DFT results

| Compound | Space group | Functional | Remark | Ge₂BiSbTe₅–Ge₂InSbTe₅ mixing energy (Cm endmembers as reference) [meV per atom] |
|---|---|---|---|---|
| monoclinic Ge₄InBiSb₂Te₁₀ | Pm | AM05 | doubtful: it includes the strain energy of another functional's geometry | 2.198 |